Calculated properties

monoclinic O₁₂P₃RbTh₂ (space group C2/c, #15) by r²SCAN → conduction-band density-of-states effective mass 20 m_0, effective density of states for electrons at T = 300 K 2.3e+21 per cm³, energy difference between the first and second conduction bands 0.00 eV, hole effective mass mp* 4.3 m_0, hole DOS mass mdh 5.6 m_0, effective density of states in the valence band at 300 K 3.3e+20 per cm³
Pm3FeO6 (space group Cmc21) by r2SCAN+U → average Bader volume of Pm 16.0 Å³, average Bader volume of Fe 10.3 Å³, average Bader volume of O 14.7 Å³
monoclinic BrCrI₂ (space group C2/m, #12) by HSE → calculated direct band gap 1.96 eV, calculated band-gap energy (incl. SOC) 1.72 eV
monoclinic ordered SrBr₁.₅Cl₀.₅ (space group C2/m, #12) by r2SCAN+rVV10 → average Bader volume of Sr 19.3 Å³, average Bader volume of Br 42.4 Å³, average Bader volume of Cl 31.7 Å³
SrPd3Se4 (space group Pm-3n) by r²SCAN → E_form -0.82 eV/atom
monoclinic AuPd₈Sb₂ (space group C2/m, #12) by r²SCAN → free-carrier plasma energy without interband screening 4.18 eV, lowest bare plasma energy over all polarisations 3.93 eV, quasi-static Q_LSPR (−ε1/ε2) at 633 nm 0.34, absorptance averaged over the solar spectrum in the opaque limit 36 %, luminous transmittance of a 10 nm thick film 27 %, hyperbolic spectral bandwidth Δ(ħω) 0.00 eV
trigonal Br₄Cl₃Nb₃S (space group P3m1, #156) by r2SCAN+rVV10 shifted to the HSE06 gap → ordinary index no at 589 nm (E ⊥ c) 2.30, refractive index n in the crystallographic c direction at λ = 589 nm 2.55
TaBO4 (space group I41/amd) by r²SCAN → E_above_hull 0.0 meV per atom, cohesive energy Ec 7.18 eV/atom, mass density 8.00 g/cm³, heat of formation with spin-orbit effects included -2.927 eV/atom [measured: density = 7.86 g/cm³ (behierite)]
orthorhombic CaSr₂Te₃ (space group Immm, #71) by r2SCAN+rVV10 → nearest-neighbour bond length d(Ca–Te) 3.21 Å, nearest-neighbour bond length d(Sr–Te) 3.29 Å
tetragonal Ag₃CaLa₂ (space group P4/mmm, #123) by r²SCAN → V/N 26.9 A^3/atom
monoclinic AgTe₅ (space group Cm, #8) by r2SCAN+rVV10 → interband part of Im ε(ω) at a photon energy of 3 eV 16, interband part of Im ε(ω) at a photon energy of 5 eV 4.6
monoclinic BaClO₄Tc (space group C2/m, #12) by r²SCAN → occupation n_3p per Cl atom 5.8, centroid of the occupied Cl 3p PDOS (E_VBM = 0) -0.49 eV
tetragonal IrNi₄Pd₃ (space group I4/mmm, #139) by r²SCAN → E_form 0.06 eV/atom
trigonal CaGa₂MgPt₂ (space group P3̄m1, #164) by r²SCAN → color coordinate L* 84, CIELAB a* -9, b* 17, chroma in the CIE L*a*b* colour space 20
monoclinic C₂FeLa (space group Cc, #9) by r²SCAN → largest sphere-integrated spin magnetic moment 1.72 μ_B, average spin splitting in the highest 1 eV of occupied states 0.177 eV, average spin splitting in the lowest 1 eV of unoccupied states 0.21 eV, maximum current spin polarization 30 %, energy by which the best altermagnetic configuration is favored over the best non-altermagnetic one 4.3 meV per magnetic atom
Ca2In4Sn3 (space group C2/m) by r²SCAN → abs. cross section per particle volume (small sphere in water, 400–700 nm) 9.9 μm²/μm³, abs. cross section per particle volume (small sphere in water, 700–1350 nm) 2.5 μm²/μm³